First-principles data

- K3Ag3As2 in R-3m: PBEsol largest normal-mode wavenumber at the simulation cell's Brillouin-zone center 242.8 cm-1
- Y2InBiO7 in Ama2: r2SCAN largest normal-mode wavenumber at the simulation cell's Brillouin-zone center 720.6 cm-1
- V₂LuYSe₈ in I4̄: SevenNet-l3i5 (machine-learned potential) largest normal-mode wavenumber at the simulation cell's Brillouin-zone center 329.2 cm-1
- ordered PtAl₀.₇₅Ga₀.₂₅Ge in P4̄3m: PBEsol largest normal-mode wavenumber at the simulation cell's Brillouin-zone center 272.1 cm-1, alloy formation enthalpy from the F4̄3m parent compounds PtGaGe and PtAlGe -0.777 meV/atom
- zinc-blende gallium monophosphide: PBEsol largest normal-mode wavenumber at the simulation cell's Brillouin-zone center 359.2 cm-1
- Ba3GaO in Pm-3m: SevenNet-l3i5 (machine-learned potential) largest normal-mode wavenumber at the simulation cell's Brillouin-zone center 231.3 cm-1
- ordered MgS₀.₅Se₀.₂₅Te₀.₂₅ in Cm: MACE-MPA-0 (machine-learned potential) largest normal-mode wavenumber at the simulation cell's Brillouin-zone center 303.2 cm-1
- PbZn₃Te₄ in P4̄3m: PBEsol largest normal-mode wavenumber at the simulation cell's Brillouin-zone center 162.9 cm-1, alloy formation enthalpy from the F4̄3m parent compounds ZnTe and PbTe 89.02 meV/atom